Computed values

With DFT (PBE), we obtain for the (11-20) surface of Al2BAs3 (space group P3m1) (t_film = 3.8 Å) a valence band maximum below the vacuum level of 5.44 eV.

With SevenNet-0 (machine-learned potential), we obtain for the (010) surface of InGa4PSb4 (space group Cm) (t_film = 8.6 Å) a surface energy of 0.35 J m⁻².